At the rev-vdW-DF2//r2SCAN+rVV10 level, the reaction SiHCl(g) + H* → SiH2Cl* (insertion in a surface bond) at a surface Si atom on H-covered Si(111) (1.15 nm² cell) (remark: not checked against measurements) shows a pre-reaction adsorption energy (negative = energetically favorable) of -0.68 eV and a reaction energy ΔEr with respect to the isolated reactants of -2.31 eV.
At the rev-vdW-DF2 on r2SCAN+rVV10 geometries level, the reaction Si-O + H2O → Si-OH + H-O of one molecule with one Si-O bond in amorphous Na2Si2O5 (at one 1.63 Å bond picked as typical, with the attacked Si bonded to 4 O, and the leaving O to 2 Si and 1 Na at angles of 117° and 122° to the bond) (remark: the same calculation in r2SCAN+rVV10 missed its lab check on reaction energies; a learned potential made the glass; other bonds change too; the search is unsure in glasses with a metal) shows a net reaction energy E_rxn (reference: molecule in vacuum and empty glass matrix, negative values favorable) of 0.12 eV.
According to DFT (r2SCAN), an O atom (bonded to 1 In, 2 Ga and 1 Zn; 3.33 Å from the defect) at an O vacancy holding one H (charge -1; as H on metal; the missing O was bonded to 2 In, 1 Ga and 1 Zn; nearest metals In at 1.6 Å, In at 2.0 Å, Zn at 2.2 Å, Ga at 3.3 Å and Ga at 3.4 Å) in non-crystalline InGaZnO4 (remark: such values missed their lab check; a learned potential made the glass; metals trap two of the electrons, and in HSE06 such forms are almost never as stable as charge +1) has a ¹⁷O quadrupole coupling C_Q (eQV_zz/h) of 3.14 MHz and an electric field gradient asymmetry parameter of 0.70.
According to HSE06 on r2SCAN+rVV10 geometries, an isolated slab with 3 metal-atom layers built from bulk P21/c HfO2 in the (111) orientation (bare slab, in-plane cell relaxed, areas from the unrelaxed cell) (remark: not checked against measurements; the k-mesh can miss a band edge) has an ionisation potential averaged over the two faces of 7.98 eV, a mean of the top- and bottom-surface EAs of 2.18 eV and a theoretical VBM–CBM gap (counting any surface states) of 5.8 eV.
At the HSE06 (relaxed in HSE06) level, an interstitial O2 in amorphous InGaZnO_x (In:Ga:Zn = 1:1:4) (site: beside a void, species at charge 0: triplet O2, metal bonds: Zn at 2.48 Å for one O, none for the other O) (remark: a learned potential made the glass; not checked against measurements, and a related check on crystals missed; one site in one model) shows a correlation energy U of 0.19 eV.
At the hybrid DFT (HSE06) level, H_i in an m-HfO2(001) stack with Ti3AlC(001) electrodes on both sides (in the electrode, 4.1 Å from interface 1, 7.5×10¹³ cm⁻²) (remark: one site in one model; run without spin; only its sign was checked against measurements) shows an electron injection barrier shift (positive = EWF increase) of -0.01 eV.
According to r2SCAN+rVV10, polar orthorhombic HfO2 (S.G. 29, Pca21), 1.56% O site vacancies, uncompensated (coherent with the polar phase's (001) plane at -2% biaxial strain, in its own energetically preferred orientation, Hf32O63 simulation cell) (remark: not checked against measurements) has an energy relative to the polar orthorhombic Pca2_1 film of -22.5 meV per formula unit.
According to transition-state theory on r2SCAN+rVV10, the reaction PhPO3H2 → PC6H6O3* + H* (PhPO3H2 = phenylphosphonic acid) on amorphous Al2O3 with 7.2 OH per nm² (1.11 nm² cell, gas at 10 Pa) (remark: this method missed its lab check on sticking probabilities; includes a surface proton's move; no saddle was found; one patch of a glass that a learned potential made; the product can fall back, so it assumes a further step that takes 1 s; the slab has a lower form) has a log10 of the site-normalised net rate (s⁻¹) at 150 °C, parallel reactions not considered of 4.3, a log10 of the site-normalised net rate (s⁻¹) at 250 °C, parallel reactions not considered of 4.3, a log10 of the site-normalised net rate (s⁻¹) at 350 °C, parallel reactions not considered of 4.1 and a log10 of the site-normalised net rate (s⁻¹) at 450 °C, parallel reactions not considered of 2.1.
According to transition-state theory on rev-vdW-DF2//r2SCAN+rVV10, the reaction C5H13O2Si* + H* → C3H8 + C2H6O2Si* at a full inhibitor layer of trimethoxy(propyl)silane (bound by Si(nPr)(OMe)3 + H* → SiC5H13O2* + CH4O; 2.8 per nm²) on amorphous SiO2 surface with an OH density of 4.1 nm⁻² (cell footprint 1.45 nm²) (remark: r2SCAN+rVV10 missed its lab check on layers' densities and losses; a higher saddle may lie on the way; one patch of a glass that a learned potential made; the loss may only thin the layer; the slab has a lower form) has a log10 of the site-normalised net rate (s⁻¹) at 150 °C, parallel reactions not considered of -16.5, a log10 of the site-normalised net rate (s⁻¹) at 250 °C, parallel reactions not considered of -10.9, a log10 of the site-normalised net rate (s⁻¹) at 350 °C, parallel reactions not considered of -7.1 and a log10 of the site-normalised net rate (s⁻¹) at 450 °C, parallel reactions not considered of -4.4.
According to r2SCAN + Boltzmann transport, B19 WIr [Pmma] (remark: this method missed its lab check) has an a-axis phonon-limited resistivity at 673 K of 26.9 micro-ohm cm, a b-axis phonon-limited resistivity at 673 K of 26.7 micro-ohm cm, an electron-phonon resistivity at 673 K along [001] of 27.1 micro-ohm cm and an average electrical resistivity over crystal directions at 673 K, phonon scattering only of 26.9 micro-ohm cm.
According to r2SCAN molecular dynamics, one impact of a neutral 14.3 eV Xe atom on clean Pt(111) surface (45° off-normal incidence, aimed along a line 1.53 Å from one top-layer Pt atom and 1.54 Å from another, substrate temperature 0 K, depths relative to the highest substrate atom, negative above it) (remark: one trajectory, not a mean) has a depth coordinate of the projectile at time 86.7 fs of -1.77 Å, a depth coordinate of the projectile at time 90.3 fs of -1.72 Å, a depth coordinate of the projectile at time 128.8 fs of -1.83 Å, a depth coordinate of the projectile at time 184.9 fs of -2.82 Å, a depth coordinate of the projectile at time 239.8 fs of -3.90 Å and a depth coordinate of the projectile at time 276.5 fs of -4.62 Å.
At the LC-ωPBE-D3(BJ)/SMD//B3LYP-D4 level, the aqueous cleavage of the Si-O bond of SiF2-O in the ring SiF2O(SiH2O)3 (a cluster model of SiO2) by HF with H3O⁺ (3 additional explicit water molecules, 1 M preassociated etchant, associative pathway) (remark: this method missed its lab check) shows a ΔG(separated reactants → reactant complex) at 25 °C of 34.8 kJ/mol, a free energy of TS1 (Si–F formation with H transfer) relative to the isolated reactants at 25 °C of 57.9 kJ/mol, a Gibbs free energy of the first intermediate (adduct) relative to the separated reactants at 25 °C of 43.6 kJ/mol, a relative Gibbs energy of the adduct INT2 (25 °C, separated reactants as zero) of 50.2 kJ/mol, a Gibbs free energy of the third intermediate (adduct) relative to the separated reactants at 25 °C of 54.7 kJ/mol and a Gibbs free energy of the product complex relative to the separated reactants at 25 °C of 46.0 kJ/mol.
According to rev-vdW-DF2, the elementary step CHOH* → HCO* + H* at the Al/Co-terminated (110) surface of CoAl (remark: not checked against measurements) has a reaction energy for separately adsorbed reactants and products of -1.12 eV.
At the HSE06-D3(BJ)//r2SCAN+rVV10 level, the reaction N-H* + Ru(EtCp)(dmpd) → N-Ru(dmpd)* + EtCpH (Ru(EtCp)(dmpd) = (2,4-dimethylpentadienyl)(ethylcyclopentadienyl)ruthenium) at a full inhibitor layer of acetic acid (bound by AcOH + NH2* → C2H3O2* + NH3; 4.3 per nm²) on amorphous Si3N4 film surface with NH2 and NH site densities of 4.3 and 4.3 nm⁻², respectively (cell footprint 1.16 nm²) (remark: not checked against measurements; a spectator ligand has slipped on or left its metal; its edge-sharing tetrahedra may be unusually reactive; one patch of a glass that a learned potential made; the slab has a lower form) shows a transition-state energy referenced to the reactants at infinite separation of 2.79 eV, a transition-state energy relative to the adsorbed state of 3.79 eV, a TS energy on the inhibited surface relative to that on the uninhibited surface, each at its best site of 1.60 eV and a reaction energy with the products still adsorbed, referenced to the separated reactants of 2.75 eV.
At the DFT (r2SCAN) level, an In atom (bonded to 4 O; to 5 O without the defect; 2.82 Å from the defect) at an O vacancy (charge +2; the missing O was bonded to 3 In and 1 Zn; nearest metals In at 2.1 Å, In at 2.2 Å, Zn at 2.4 Å, In at 2.8 Å and Zn at 3.5 Å) in In-Ga-Zn oxide (amorphous, 1:1:2 metal atomic ratio) (remark: such values missed their lab check, which had only other elements; a learned potential made the glass; includes a lasting rearrangement of the glass) shows a C_Q(¹¹⁵In) of -388 MHz and an electric field gradient asymmetry parameter of 0.54.
According to DD-PBE0, F_i in a-In-Ga-Zn-O (In:Ga:Zn = 1:2:1) (fluoride site in the -1 state, cation–F distances 1.98 Å (Zn), 1.99 Å (Ga), 2.10 Å (Zn), EF at the CB edge, vs. ½F2) (remark: a learned potential made the glass; not checked against measurements; one site in one model) has a formation energy of the defect in the -1 charge state of -3.73 eV.
According to ωB97X-D3(BJ), gaseous GeOF (name: fluorooxogermanium) has a zero-point energy correction of 0.099 eV.
According to RPBE//rev-vdW-DF2, the reaction Ru(cod)(CO)3(g) + 2 H2(g) → Ru(s) + 4 C2H4(g) + 3 CO(g) (cod: 1,5-cyclooctadiene) (remark: this method missed its lab check, putting depositions too far uphill) has a ΔE_rxn (electronic) of 2.41 eV, a ΔG at 200 °C with each gas at 1 bar of -1.13 eV, a ΔG at 300 °C with each gas at 1 bar of -1.85 eV and a ΔG at 400 °C with each gas at 1 bar of -2.55 eV.
According to PBE0-D3(BJ)//ωB97X-D3(BJ), the gas-phase oxidative addition Ir(EtCp) + HCl → IrH(EtCp)Cl (remark: the same calculation in ωB97M-V missed its lab check on transition metals' reaction enthalpies; strong spin-orbit coupling is left out) has a heat of reaction ΔH at 298 K of -349.4 kJ/mol.
At the r2SCAN+rVV10 level, monoclinic (P21/c) HfO2 with Y on 6.25% of the cation sites, Si on 3.12% of the cation sites and compensating vacancies on 1.56% of the O sites (stress-free, one quasi-random Hf29Y2SiO63 cell) (remark: not checked against measurements) shows a smallest of the three pseudocubic lattice parameters of 5.118 Å, a pseudocubic lattice parameter bpc, with apc ≤ bpc ≤ cpc of 5.175 Å and a longest edge of the pseudocubic cell of 5.305 Å.
At the ωB97X-D3(BJ) level, gaseous BCl2(OPh)⁻ (doublet, anion of: dichloro(phenoxy)borane) shows a Hirshfeld spin population on the phenoxo ligand of 0.15.
At the transition-state theory on r2SCAN+rVV10 level, Mo(CO)6 adsorbed on a full inhibitor layer of ethanethiol (bound by EtSH → C2H5S* + ½ H2; 5.9 per nm²) on clean Mo(110) surface (cell footprint 1.54 nm²) (remark: not checked against measurements; with estimated vibrations) shows a log10 of the molecular desorption rate constant in s⁻¹ at 150 °C of 12.3.
At the ωB97M-V//ωB97X-D3(BJ) level, the gas-phase dissociation Mo(allyl)⁺ → Mo⁺ + allyl (remark: not checked against measurements) shows a ΔE of dissociation at 0 K of 2.75 eV.
At the DD-RSH-CAM level, interstitial K in ZrO2 [Pca21] shows a minimum K–O interatomic distance in charge state +1 of 2.30 Å and a minimum K–O interatomic distance in charge state 0 of 2.30 Å.
According to r2SCAN+rVV10, wurtzite AlN with Be on 6.25% of the cation sites and compensating vacancies on 2.08% of the N sites (stress-free, one quasi-random Al45Be3N47 cell, lowest unconstrained path found for polarization reversal in 48 formula units) (remark: not checked against measurements) has a transition-state energy for polarization switching, relative to the initial polar state of 80.0 meV per formula unit.
At the DFT (r2SCAN) level, an In atom (with a share of the trapped electrons; neighbours O at 2.18, 2.19, 2.20 and 2.30 Å; nearest metal In at 3.03 Å; 1.41 Å from the defect) at an O vacancy holding one H (charge -1; as H on metal; the missing O was bonded to 1 In, 1 Ga and 2 Zn; nearest metals In at 1.4 Å, In at 2.1 Å, In at 2.1 Å, Zn at 3.0 Å and Ga at 3.4 Å) in amorphous In-Ga-Zn oxide (In:Ga:Zn = 4:2:3) (remark: not checked against measurements; a learned potential made the glass; metals trap two of the electrons, and in HSE06 such forms are almost never as stable as charge +1; without the cell's charged background, about 0.2 eV higher per unit of positive charge; with the core hole its sign may differ) shows an In 1s binding energy shift in the initial-state approximation, relative to the In mean in the pristine film of 0.22 eV and an initial-state ΔBE(In 1s) vs. the same atom without the defect of 0.41 eV.
At the transition-state theory on optB88-vdW//r2SCAN+rVV10 (no better than guessing on published processes) level, the initial uptake of Hf(NO3)4 with no inhibitor on bare Mo(110) as against amorphous SiO2 with 4.1 × 10¹⁴ OH/cm² (precursor pressure at the surface 10 Pa) (remark: r2SCAN+rVV10 missed its lab check on sticking probabilities; first steps on ideal surfaces, not a film's selectivity; one patch of a glass that a learned potential made; the slab has a lower form; this approach missed its lab check on selectivity; uptake on Mo(110) may be too high) shows a log10 of the ratio of the uptake rate on Mo(110) to that on SiO2 at 250 °C of 2.4 and a log10 of the ratio of the uptake rate on Mo(110) to that on SiO2 at 350 °C of 3.0.
According to DFT (r2SCAN), Hg(C) in diamond (carbon) (most stable configuration of each charge state) has a relaxation volume ΔV_rel of the +1 charge state, Fermi energy at the valence band edge of 16.7 Å³, a relaxation volume at charge +1, Fermi level at the bottom of the conduction band of 17.6 Å³, a ∂E^f/∂ε_biax, (001) plane, tensile ε > 0, q = +1, EF = VBM of -841 meV/% and a formation energy change per unit tensile strain under [110] uniaxial stress, q = +1, EF at the valence band maximum of -415 meV/%.
According to detailed balance with unit sticking on r2SCAN+rVV10//rev-vdW-DF2, N(CH3)3/NiAl(110) with mixed Al/Ni termination (remark: the same calculation in rev-vdW-DF2 missed its lab check on binding energies) has a log10 k_des (s⁻¹) at 200 °C of 6.0, a log10 k_des (s⁻¹) at 300 °C of 7.8 and a log10 k_des (s⁻¹) at 400 °C of 9.0.
According to PBEsol (partly with r2SCAN force constants) + T-matrix and Boltzmann transport, Bi(C) in 4H-silicon carbide (polytype 4H, site C_h, q = +1, N_def = 1E20 cm^-3, carrier scattering excluded, direction-averaged) (remark: the same calculation in r2SCAN missed its lab check on dopants that give free carriers; the defect's scattering is probably a little low; from a small supercell, whose images affect the defect strongly) has a reduction in lattice thermal conductivity at room temperature of 73 % and a defect-induced thermal resistivity at room temperature of 6.2 m K/kW.
At the RPBE level, ruthenium aluminide [Pm-3m] (fully relaxed (112)[-1-11] shear deformation) (remark: the same calculation in r2SCAN missed its lab check; in r2SCAN an instability sets in before the peak) shows a τ_ideal (true shear stress, first peak) of 14.8 GPa.
According to ωB97M-V//ωB97X-D3(BJ), the reaction CoHCl2⁺(g, rearranged) → CoHCl(g) + Cl⁺(g) (remark: not checked against measurements) has a ΔE of dissociation at 0 K of 7.54 eV.